Computed values

When the $\mathrm{Se_{P}}$ defect in ordered In$_{0.25}$Al$_{0.75}$P (space group P$\bar{4}$3m) (alloy with ordered site occupancies) is calculated with DFT (r2SCAN), the selenium Bader net charge at a total defect charge of +1 is -1.41 e.